First-principles data

formula & space group & case & functional & remark & result \\
\hline
Sr2CaAu & Pnma & (010) surface, 5.2 Å film & r²SCAN & - & density of states within about 0.2 eV of the Fermi energy 0.922 states/eV per atom \\
(112̄0) TiCrC surface & R3m & slab thickness = 10.3 Å & WC & - & density of states within about 0.2 eV of the Fermi energy 0.886 states/eV per atom \\
DyNi₂Si₂ & I4/mmm & - & PBEsol+U+SOC & - & density of states within about 0.2 eV of the Fermi energy 0.613 states/eV per atom; largest local magnetic moment (spin contribution) 4.900 μ_B; maximum absolute m_orb over all atomic sites 2.237 μ_B \\
(110) MgScRhPd surface & F4̄3m & slab thickness = 11.2 Å & HSE & - & density of states within about 0.2 eV of the Fermi energy 0.348 states/eV per atom \\
PdPtGe & I4̄m2 & - & HSE & - & density of states within about 0.2 eV of the Fermi energy 0.224 states/eV per atom; ⟨vF⟩ 11.98 10⁵ m/s \\
Hf2TiMoN2 & Amm2 & - & optB88-vdW & - & density of states within about 0.2 eV of the Fermi energy 0.540 states/eV per atom \\
Y2IrNi & P21/m & (010) surface, 4.1 Å film & vdW-DF & doubtful & density of states within about 0.2 eV of the Fermi energy 0.822 states/eV per atom \\
(100) tin monoarsenide surface & I4mm & slab thickness = 4.0 Å & WC & - & density of states within about 0.2 eV of the Fermi energy 1.133 states/eV per atom \\
Mn3Fe4 & I4/mmm & (001) surface, 9.8 Å film & r2SCAN+rVV10 & - & density of states within about 0.2 eV of the Fermi energy 0.753 states/eV per atom; DOS spin polarization near EF -25.67 %; largest local magnetic moment (spin contribution) 3.883 μ_B \\
(112̄0) Y₃C₂ surface & P3̄m1 & slab thickness = 5.4 Å & HSE & - & density of states within about 0.2 eV of the Fermi energy 0.590 states/eV per atom \\
(100) Pt₂Cu surface & Pnma & slab thickness = 7.6 Å & v2-sregTM & - & density of states within about 0.2 eV of the Fermi energy 0.990 states/eV per atom \\
OsAl & - & thin (110)-oriented layer, ca. 11 Å thick & LDA & - & density of states within about 0.2 eV of the Fermi energy 0.896 states/eV per atom \\
Ca₄PtAu & P4/mmm & - & HISS & - & density of states within about 0.2 eV of the Fermi energy 0.340 states/eV per atom \\
Zr₂In & P6₃/mmc & - & LDA & - & density of states within about 0.2 eV of the Fermi energy 1.126 states/eV per atom \\
(101̄0) TiTaAl surface & P6₃/mmc & slab thickness = 7.9 Å & SCAN+rVV10 & - & density of states within about 0.2 eV of the Fermi energy 0.849 states/eV per atom \\
(100) SrCo₂PAs surface & I4mm & slab thickness = 5.7 Å & HSE & - & density of states within about 0.2 eV of the Fermi energy 0.187 states/eV per atom; DOS spin polarization near EF 58.49 %; largest local magnetic moment (spin contribution) 1.353 μ_B \\